Computed values

tetragonal NiCo2Fe (P4mm, tetragonal)
functional: PET-OMat-S (machine-learned potential)
E_f: -0.01 eV/atom

4Hc-TaSe2 (P63mc), W substituting for Ta (site 1 of 2), 1 in 12
functional: PET-OMat-S (machine-learned potential)
remark: doubtful: it includes the strain energy of another functional's geometry
substitutional energy: 0.89 eV

beta-barium orthotitanate, Ca on the Ba site (8-fold site), on 1 of 8 sublattice sites
functional: DFT-HSE06
lattice parameter a: 6.094 angstrom
cell length b: 7.618 angstrom
c: 11.88 angstrom
average nearest-neighbor distance at the 8-coordinate dopant site: 2.710 angstrom
per-atom volume change ΔV/V_0: -2.860 %

tetragonal Mo7V (P4/mmm, tetragonal), Fe on the Mo site (site 2 of 4), on 1 of 28 sublattice sites
functional: DFT-PBEsol
lattice parameter a: 4.385 angstrom
c: 6.195 angstrom
average nearest-neighbor distance at the 8-coordinate dopant site: 2.656 angstrom
per-atom volume change ΔV/V_0: -0.813 %

cubic Zn2HfMg (Fm-3m, cubic)
functional: PET-OMat-S (machine-learned potential)
isotropic shear modulus μ (Hill approximation): 40.88 GPa
Hill-averaged Young's modulus: 105.2 GPa
elastic constant C11: 113.4 GPa
elastic constant C12: 67.02 GPa
elastic constant C44: 59.75 GPa
Poisson's ratio (Hill): 0.287

(10-11) rhombohedral calcium hafnate surface (R-3, rhombohedral), film thickness 9.1 Å
functional: HSEsol
ionisation energy: 6.17 eV

trigonal Ga3In3P2As4 (P3m1, trigonal)
functional: DSH
calculated widest gap in the density of states around E_F: 1.015 eV
calculated E_LUMO − E_HOMO: 1.015 eV

tetragonal GaInPd2 (P4/mmm, tetragonal)
functional: DFT-HSE06
remark: doubtful: it includes the strain energy of another functional's geometry
E_f: -0.73 eV/atom

rhombohedral BiLi2RbCl6 (R-3, rhombohedral)
functional: DFT-r2SCAN
lowest optical phonon frequency at Γ (imaginary shown as negative): 45.60 cm^-1

tetragonal AlPd2ScSr (I-4m2, tetragonal), Ga on the Al site, on 1 of 5 sublattice sites
functional: DFT-PBEsol
average DOS within approximately ±0.4 eV of the Fermi level: 0.710 states/eV per atom

(11-20) trigonal Co3MoSi5 surface (P3m1, trigonal), film thickness 5.7 Å
functional: MACE-MPA-0 (machine-learned potential)
surface formation energy: 1.76 J/m^2

tetragonal Au2RhY (P4/mmm, tetragonal), neutral Y vacancy, 32-atom host supercell
functional: DFT (LDA)
average DOS within approximately ±0.4 eV of the Fermi level: 0.371 states/eV per atom